Simulation summary

| Crystal | Symmetry | Case | experiment | Method | Remark | Result |
|---|---|---|---|---|---|---|
| low-density a-InGaZnO4 (ρ = 5.53 g/cm³) | - | O atom (bonded to 4 In; 3.38 Å from the defect) at an O vacancy (charge 0; the missing O was bonded to 2 In, 1 Ga and 1 Zn; nearest metals Ga at 1.4 Å, Zn at 1.6 Å, In at 2.5 Å, In at 2.9 Å and Ga at 3.1 Å) | - | r2SCAN | not checked against measurements; a learned potential made the glass; with the core hole its sign may differ | initial-state O 1s binding energy relative to the average for oxygen in the defect-free film -0.05 eV; initial-state ΔBE(O 1s) vs. the same atom without the defect 0.02 eV |
| a free-standing (-101) film of 8 cation layers cut from monoclinic (P21/c) ZrO2 | - | with 2 × (O replaced by 2 F) on each face per 35 Å² cell | - | r2SCAN+rVV10 | not checked against measurements | mean bond length of F bound to 3 cations (inside the film) 2.29 Å; mean Bader charge of F bound to 3 cations (inside the film) -0.81 e |
| amorphous SiO2 with a surface OH density of 4.1 nm⁻² | - | Si atom (in a molecule with no bond to the surface; bonded to 2 H and 2 N) of intact adsorbed SiH2(NEt2)2, at a coverage of 0.69/nm² | - | r2SCAN on r2SCAN+rVV10 geometries | one small patch, and a learned potential made the glass; the surface is metastable, as it has a lower form | ground-state Bader charge of Si 2.86 e; Bader atomic charge q(Si) in the core-hole final state, hole charge counted 2.40 e; change in adsorbate Bader electron population from the ground state to the core-hole state (overestimates electron transfer) 0.09 |
| an adlayer of NH on Ni(111) | - | 0.85 nm² cell | - | rev-vdW-DF2 | - | Φ at 1.2 adsorbates per nm² 4.99 eV; Δq_Bader per adsorbate (mean, negative for electron gain) at 1.2 nm⁻² -0.61 e; Φ at 4.7 adsorbates per nm² 3.99 eV; Δq_Bader per adsorbate (mean, negative for electron gain) at 4.7 nm⁻² -0.63 e; Φ at 7.1 adsorbates per nm² 3.40 eV; Δq_Bader per adsorbate (mean, negative for electron gain) at 7.1 nm⁻² -0.62 e |
| gas-phase reaction NiCl2(NCMe) → NiCl2 + MeCN | - | NCMe: acetonitrile | - | a collision-limit estimate on ωB97M-V//PBE0-D3(BJ) | not checked against measurements | maximum possible log10 k∞ at 200 °C, k∞ in s⁻¹ 5.7; maximum possible log10 k∞ at 300 °C, k∞ in s⁻¹ 7.4; maximum possible log10 k∞ at 400 °C, k∞ in s⁻¹ 8.6 |
| Y substituting for Hf at the 180° domain wall on (100) in ferroelectric orthorhombic (Pca2_1) Hf0.5Zr0.5O2 | - | tetragonal pattern preserved, polar layers aligned, layered cation ordering alternating along c, charge state -1, defect at (0, 0, 0) in the nonpolar parent cell, one defect per 51 Å² of wall area, wall motion with O remaining inside its cation tetrahedron | - | r2SCAN on r2SCAN+rVV10 geometries | not checked against measurements; the fixed cell favours places midway through a step; depends on the cell's width; uncorrected for its images' field, which can attract the wall | domain-wall step barrier through the defect, easier direction 0.053 eV; ΔE‡ of the domain-wall step through the defect, harder direction 0.055 eV; overall migration barrier of the domain wall past the defect in the easier direction 0.351 eV; highest overall energy barrier for domain-wall motion past the defect in the harder direction 0.386 eV |
| atomic O adsorbed on Al-terminated RuAl(100) precovered with 20.5 O per nm² | - | in-plane cell area 1.07 nm² | - | optB88-vdW//rev-vdW-DF2 | the same calculation in rev-vdW-DF2 missed its lab check on clean surfaces; the surface itself rearranges; an adsorbed state may be short-lived; the layer has a lower arrangement that the search missed; may include a further rebuilding of the surface | ΔE_f [H2O(g)/H2(g) reference] -1.53 eV; change in adsorbate binding energy from the clean surface (positive = weakened, negative = strengthened) -0.23 eV |
| Al(CH3)2Cp adsorbed on Al/Rh-terminated RhAl(110) | - | - | - | detailed balance with unit sticking on rev-vdW-DF2 | this method missed its lab check on binding energies | log10 k_des (s⁻¹) at 200 °C -5.0; log10 k_des (s⁻¹) at 300 °C -0.5; log10 k_des (s⁻¹) at 400 °C 2.5 |
| HfCl4 adsorbed on fluorinated monoclinic HfO2(-111), with 18.3 F per nm² | - | coverage 0.76 per nm², intact | - | HSE06-D3//r2SCAN+rVV10 | not checked against measurements; partly dissociated, with a bond stretched by over 18%; the surface is metastable, as it has a lower form; a bond of the surface opens | binding energy to the surface (negative if bound) -1.10 eV |
| single Cr adatom on free-standing monolayer h-BN with one B monovacancy under 4% biaxial tensile strain | - | - | - | rev-vdW-DF2 on r2SCAN+rVV10 geometries | the same calculation in r2SCAN+rVV10 missed its lab check | binding energy at the global-minimum site with respect to the free atom, positive if bound 9.61 eV; energy at the top of the pass-through barrier, relative to the atom far from the sheet -9.00 eV; relative energy of the deepest site (zero: adatom on pristine sheet) -9.32 eV; energy at the top of the pass-through path measured from the adatom state on the pristine monolayer -8.71 eV |
| otherwise clean Si0.75Ge0.25(001)-2×1 with its in-plane lattice constant fixed to that of Si (strain −1.0%) | - | reaction H* + H* → H2(g) (recombinative desorption) at neighbouring atoms of two dimers in one row (Si-H and Si-H), A = 2.36 nm² per surface cell | - | transition-state theory on r2SCAN+rVV10 | this method missed its lab check on barriers; one random arrangement of the alloy | decadic logarithm of the kinetic constant for passing over the barrier, k in s⁻¹, at 400 °C -0.9; decadic logarithm of the kinetic constant for passing over the barrier, k in s⁻¹, at 600 °C 2.3; decadic logarithm of the kinetic constant for passing over the barrier, k in s⁻¹, at 800 °C 4.4; decadic logarithm of the kinetic constant for passing over the barrier, k in s⁻¹, at 1000 °C 5.8 |
| single SnTe sheet adopting the SnS crystal structure | - | +2% strain in the AC direction, ZZ lattice constant fixed, relaxed from a polar geometry | - | r2SCAN | not checked against measurements | VB edge position relative to E_vac on the upper side -4.387 eV; conduction band edge with respect to the vacuum level above the slab -3.271 eV |
| dissociative electron attachment to gas-phase Ru(C2H4) giving Ru⁻ + C2H4 | - | - | - | CCSD(T)//ωB97X-D3(BJ) | not checked against measurements; an atom's spin-orbit lowering may be too small | thermochemical reaction threshold ΔE(0 K) 0.42 eV |
| reaction 1/2 [CoCl2]2(g) + 6 SiH2I2(g) → CoSi2(s) + 3 SiI4(g) + SiCl2(g) + 6 H2(g) | - | - | - | rev-vdW-DF2 | this method missed its lab check, putting depositions too far uphill | ΔE_rxn (electronic) -2.70 eV; reaction free energy at 200 °C with each gas at 1 bar -4.08 eV; reaction free energy at 300 °C with each gas at 1 bar -4.32 eV; reaction free energy at 400 °C with each gas at 1 bar -4.58 eV |
| rock salt hafnium mononitride | Fm-3m, cubic | - | formation enthalpy -88.24 kcal/mol, or -1.913 eV/atom (cubic) | RPBE//rev-vdW-DF2 | not checked against measurements | ΔH_f -1.46 eV per atom |
| AlN(10-10), with one NH2 on each top Al and one H on each top N | - | band of the C-H stretch of CH3 bonded to N (the highest in wavenumber of 3 such; one mode per cell) at the reacting site after the step N-H* + Hf(NEtMe)4 → N-Hf(NEtMe)3* + HNEtMe, 0.9 nm² cell | - | PBEsol | not checked against measurements; the product may have lower forms | integrated IR absorption intensity per cell, polarised along the surface normal 1.2 km/mol |
| aqueous cleavage of the Si-O bond of SiF2-O in the ring SiF2O(SiH2O) (a cluster model of strained SiO2) by acid hydrolysis with H3O⁺ | - | with 3 extra explicit water molecules and 1 M etchant, via an associative route | - | PBE0-D3(BJ)/SMD//B3LYP-D4 | this method missed its lab check; no saddle was found, so a constrained structure stands in for it; probably too high, as the hydronium must stay beside the bond | ΔG_TS1 relative to the sum of the isolated reactants (Si–O bond making, T = 25 °C) 34.6 kJ mol⁻¹ |
| a free-standing (100) film of 6 cation layers cut from non-polar orthorhombic (Pbcn) Hf0.5Zr0.5O2 | - | indexed on a 4.9 × 5.7 × 5.2 Å cell, Hf and Zr in alternate planes, in-plane lattice relaxed, with areas as cut, bare | - | r2SCAN+rVV10 | not checked against measurements | mean cation–O bond length for 2-coordinate O at the surface 1.96 Å; mean Bader charge q_B of μ_2-O at the surface -1.22 e; mean cation–O bond length for 3-coordinate O at the surface 2.09 Å; mean Bader charge q_B of μ_3-O at the surface -1.31 e |
| hydroxylated anatase TiO2(001) (4.7 terminal OH per nm²) with adsorbed SiI4 | - | molecular adsorption, coverage 0.78 nm⁻² | - | HSE06-D3//r2SCAN+rVV10 | not checked against measurements; the real surface's reconstruction is left out | binding energy to the surface (negative if bound) -1.05 eV |
| single adatom of Ru on Cu(100) with one quarter of its top-layer sites taken by In | - | - | - | RPBE | the same calculation in r2SCAN+rVV10 missed its lab check on metal adatoms; the adatom is metastable, as it's lower once it enters or rearranges the surface; the added element's arrangement is assumed | adatom adsorption energy E_ads (gas-phase atom as zero, negative if bound) -3.181 eV |
| the gas-phase dissociative electron attachment e⁻ + SnCl2(OiPr) → SnCl(OiPr)⁻ + Cl | - | - | - | ωB97M-V//ωB97X-D3(BJ) | not checked against measurements | thermochemical reaction threshold ΔE(0 K) 0.70 eV |
| gas-phase dissociative electron attachment e⁻ + SnCl3(NEt2) → SnCl2(NEt2)⁻ + Cl | - | - | - | ωB97M-V//ωB97X-D3(BJ) | not checked against measurements | thermochemical reaction threshold ΔE(0 K) 0.27 eV |
| hydrogen interstitial (H_i) in a-In-Ga-Zn-O with In:Ga:Zn = 4:2:3 | - | 168-atom model no. 5, E_F = E_CBM, chemical potential from ½H2 | - | HSE06 | a learned potential made the glass; not checked against measurements | formation energy E^f[X^q] of the lowest-energy site, q = +1 -1.34 eV; formation energy of the charge -1 defect at its most stable site, with only hydrides counted in the -1 state 0.92 eV |
| zinc blende aluminium phosphide | F-43m, cubic | Zr-on-Al substitution (Zr_Al) | - | DD-RSH-CAM | this method missed its lab check on levels | ZPL energy for hole capture by the 0 charge state 1.95 eV; lattice relaxation energy for hole capture by the 0 charge state 0.15 eV; avg. phonon energy (h⁺ capture at q = 0) 49 meV; Huang–Rhys factor (lower bound) for hole capture in the 0 charge state 3.0; classical barrier for nonradiative hole capture in charge state 0 5.55 eV; peak photon energy emitted if hole capture by the 0 charge state is radiative 1.80 eV |